{"compound": "disordered RuO2 layer on Ru(0001), with 3.8 OH per nm² (a model of ruthenium's native oxide)", "system": "tetrakis(dimethylamido)hafnium adsorbed, 1.57 nm² cell, gas at 10 Pa", "method": "transition-state theory on optB88-vdW//r²SCAN+rVV10", "remark": "not checked against measurements; a structure isn't fully relaxed; includes a change of the surface's moments; includes a rearrangement of the surface; its electronic state is in doubt; one patch of a glass that a learned potential made", "log10 of the equilibrium fractional coverage of the molecular (non-dissociated) precursor state at 250 °C, ignoring its reactions": 0.0}
{"compound": "bare ruthenium(0001)", "system": "H2O adsorbed on a full inhibitor layer of aniline (bound by aniline → C6H6N* + ½ H2; 1.9 per nm²), supercell area 1.57 nm², p_gas = 10 Pa", "method": "transition-state theory on r²SCAN+rVV10", "remark": "this method missed its lab check on layers' densities and losses", "log10 of the equilibrium fractional coverage of the molecular (non-dissociated) precursor state at 250 °C, ignoring its reactions": -3.3}
{"compound": "amorphous Si3N4 with 4.3 NH2 and 4.3 NH per 100 Å² of surface", "system": "dicarbonyl(cyclopentadienyl)(ethyl)ruthenium adsorbed on a full inhibitor layer of acetic acid (bound by AcOH + NH2* → C2H3O2* + NH3; 4.3 per nm²), less one molecule per cell,, supercell area 1.16 nm², p_gas = 10 Pa", "method": "transition-state theory on ωB97M-V//r²SCAN+rVV10", "remark": "not checked against measurements; one patch of a glass that a learned potential made; the slab has a lower form; with estimated vibrations", "log10 of the equilibrium fractional coverage of the molecular (non-dissociated) precursor state at 250 °C, ignoring its reactions": -5.8}
{"compound": "bare copper(111)", "system": "SiH2I2 adsorbed on a full inhibitor layer of butanethiol (bound by BuSH → C4H9S* + ½ H2; 6.1 per nm²), supercell area 1.48 nm², p_gas = 10 Pa", "method": "transition-state theory on rev-vdW-DF2//r²SCAN+rVV10", "remark": "not checked against measurements; with estimated vibrations", "log10 of the equilibrium fractional coverage of the molecular (non-dissociated) precursor state at 400 °C, ignoring its reactions": -11.7}
{"compound": "bare tungsten(110)", "system": "MoOCl4 adsorbed on a full inhibitor layer of butanethiol (bound by BuSH → C4H9* + S* + ½ H2; 2.7 per nm²), less one molecule per cell,, supercell area 1.48 nm², p_gas = 10 Pa", "method": "transition-state theory on r²SCAN+rVV10", "remark": "not checked against measurements; with estimated vibrations", "log10 of the equilibrium fractional coverage of the molecular (non-dissociated) precursor state at 400 °C, ignoring its reactions": 0.0}
{"compound": "a-SiO2 with an OH site density of 4.1 sites/nm²", "system": "AlCl3 adsorbed on a full inhibitor layer of (dimethylamino)trimethylsilane (bound by SiMe3(NMe2) + H* → SiC3H9* + C2H7N; 2.8 per nm²), less one molecule per cell,, supercell area 1.45 nm², p_gas = 10 Pa", "method": "transition-state theory on r²SCAN+rVV10", "remark": "not checked against measurements; one patch of a glass that a learned potential made; the slab has a lower form; with estimated vibrations", "log10 of the equilibrium fractional coverage of the molecular (non-dissociated) precursor state at 250 °C, ignoring its reactions": -0.1}
{"compound": "bare platinum(111)", "system": "HfCl4 adsorbed on a full inhibitor layer of butanethiol (bound by BuSH → C4H9S* + ½ H2; 5.4 per nm²), supercell area 1.67 nm², p_gas = 10 Pa", "method": "transition-state theory on optB88-vdW//r²SCAN+rVV10", "remark": "not checked against measurements; with estimated vibrations", "log10 of the equilibrium fractional coverage of the molecular (non-dissociated) precursor state at 250 °C, ignoring its reactions": -8.6}
{"compound": "bare TiN(100)", "system": "acetylacetone (enol) adsorbed, 1.16 nm² cell, gas at 10 Pa", "method": "transition-state theory on optB88-vdW//r²SCAN+rVV10", "remark": "not checked against measurements", "log10 of the equilibrium fractional coverage of the molecular (non-dissociated) precursor state at 250 °C, ignoring its reactions": 0.0}
{"compound": "a-Al2O3 with an OH site density of 7.2 sites/nm²", "system": "MoOCl4 adsorbed on a full inhibitor layer of butylphosphonic acid (bound by BuPO3H2 + OH* → PC4H10O3* + H2O; 5.4 per nm²), less one molecule per cell,, supercell area 1.11 nm², p_gas = 10 Pa", "method": "transition-state theory on HSE06-D3(BJ)//r²SCAN+rVV10", "remark": "not checked against measurements; one patch of a glass that a learned potential made; the reference layer relaxed to a lower form; the slab has a lower form; with estimated vibrations", "log10 of the equilibrium fractional coverage of the molecular (non-dissociated) precursor state at 400 °C, ignoring its reactions": -5.8}
{"compound": "bare molybdenum(110)", "system": "tetrakis(dimethylamido)molybdenum adsorbed on a full inhibitor layer of acetic acid (bound by AcOH → C2H3O* + O* + ½ H2; 3.9 per nm²), supercell area 1.54 nm², p_gas = 10 Pa", "method": "transition-state theory on optB88-vdW//r²SCAN+rVV10", "remark": "not checked against measurements; the adsorbed precursor is ionized, so this holds only at about one per cell; with estimated vibrations", "log10 of the equilibrium fractional coverage of the molecular (non-dissociated) precursor state at 250 °C, ignoring its reactions": -2.3}
{"compound": "a-HfO2 with an OH site density of 6.7 sites/nm²", "system": "PH3 adsorbed, supercell area 1.19 nm², p_gas = 10 Pa", "method": "transition-state theory on optB88-vdW//r²SCAN+rVV10", "remark": "not checked against measurements; one patch of a glass that a learned potential made", "log10 of the equilibrium fractional coverage of the molecular (non-dissociated) precursor state at 250 °C, ignoring its reactions": -5.6}
{"compound": "Si(100)-(2×1) with H-Si-Si-H surface dimers (one H per dimer atom)", "system": "SiHCl3 adsorbed, supercell area 1.18 nm², p_gas = 10 Pa", "method": "transition-state theory on ωB97M-V//r²SCAN+rVV10", "remark": "not checked against measurements", "log10 of the equilibrium fractional coverage of the molecular (non-dissociated) precursor state at 250 °C, ignoring its reactions": -9.0}
{"compound": "hydroxylated monoclinic ZrO2(-111), with 4.5 bridging OH per nm²", "system": "bis(ethylcyclopentadienyl)ruthenium adsorbed on a full inhibitor layer of bis(dimethylamino)dimethylsilane (bound by SiMe2(NMe2)2 + H* → SiC4H12N* + C2H7N; 2.3 per nm²), 1.33 nm² cell, gas at 10 Pa", "method": "transition-state theory on r²SCAN+rVV10", "remark": "not checked against measurements; the reference layer relaxed to a lower form; with estimated vibrations", "log10 of the equilibrium fractional coverage of the molecular (non-dissociated) precursor state at 250 °C, ignoring its reactions": -9.6}
{"compound": "4H-SiC(0001), with one OH on each top Si atom", "system": "Mo(CO)6 adsorbed, 0.98 nm² cell, gas at 10 Pa", "method": "transition-state theory on rev-vdW-DF2//r²SCAN+rVV10", "remark": "not checked against measurements; on the hexagonally stacked one of this polytype's two terraces", "log10 of the equilibrium fractional coverage of the molecular (non-dissociated) precursor state at 250 °C, ignoring its reactions": -10.6}
{"compound": "amorphous Ta2O5 with 4.7 OH per nm²", "system": "MoO2Cl2 adsorbed, 1.27 nm² cell, gas at 10 Pa", "method": "transition-state theory on HSE06-D3(BJ)//r²SCAN+rVV10", "remark": "not checked against measurements; includes a surface proton's move; one patch of a glass that a learned potential made; the slab has a lower form", "log10 of the equilibrium fractional coverage of the molecular (non-dissociated) precursor state at 250 °C, ignoring its reactions": 0.0}
{"compound": "bare C54-TiSi2(001) slab", "system": "(ethylcyclopentadienyl)(pyrrolyl)ruthenium adsorbed, supercell area 1.57 nm², p_gas = 10 Pa", "method": "transition-state theory on rev-vdW-DF2//r²SCAN+rVV10", "remark": "not checked against measurements; the adsorbed molecule has a nearly broken bond; the slab has a lower form", "log10 of the equilibrium fractional coverage of the molecular (non-dissociated) precursor state at 250 °C, ignoring its reactions": 0.0}